Simulation summary

| formula | symmetry | system | experiment | theory | calculated energy band gap [eV] |
|---|---|---|---|---|---|
| Rb2TeS | Pnma | - | - | HSE06 | 2.70 |
| tetragonal ordered Ge0.5Si0.5Se2 | I-4, tetragonal | - | - | HSE06 | 2.49 |
| tetragonal Li2BaP2 | I4/mmm, tetragonal | - | - | r²SCAN | 0.51 |
| trigonal BaBi2O6 | P-31m, trigonal | - | optical gap 2.6 eV (diffuse reflectance) | HSE06 | 2.95 |
| Ag8MnSn3Te4S8 | Fmm2 | - | - | HSE06 | 0.00 |
| orthorhombic BaCdSe2 | Pnma, orthorhombic | - | - | r2SCAN+rVV10 | 1.65 |
| Pb3TiO5 | P21/m | - | - | HSE06 | 2.84 |
| monoclinic W23Rh48P | Pm, monoclinic | spin-unpolarized | - | r²SCAN | 0.00 |
| tetragonal Ag16MgBe7Si8Te32 | I-4, tetragonal | - | - | HSEsol | 1.70 |
| orthorhombic KGd2CuS4 | Cmcm, orthorhombic | - | - | HSE06 | 1.92 |
| monoclinic ZnAl2Se2S2 | C2, monoclinic | - | - | HSE06 | 3.50 |
| rhombohedral ZnAlPSe | R3m, rhombohedral | - | - | HSE06 | 2.89 |